- strontium digermanide (SrGe2) (space group R-3m): HSE06 (remark: doubtful: it includes the strain energy of another functional's geometry) enthalpy of formation -0.48 eV/atom
- AlIn3As2Sb2 (space group P3m1): PBEsol enthalpy of formation -0.12 eV/atom
- Au2Cu2Mo (space group P-3m1): HSE06 enthalpy of formation 0.20 eV/atom
- CuZnIrTi (space group F-43m): PET-OMAD-S (machine-learned potential) enthalpy of formation -0.33 eV/atom
- CuCo3Ti4 (space group Pmmm): r2SCAN+rVV10 (remark: doubtful) enthalpy of formation -0.33 eV/atom
- Nb2Ba4O9 (space group P63/m): r2SCAN+D3(BJ) enthalpy of formation -3.17 eV/atom
- CaCo2SiGa (space group I4mm): HSE06 enthalpy of formation -0.23 eV/atom
- V2MoS6 (space group R-3): r2SCAN-L (remark: doubtful: it includes the strain energy of another functional's geometry) enthalpy of formation -0.90 eV/atom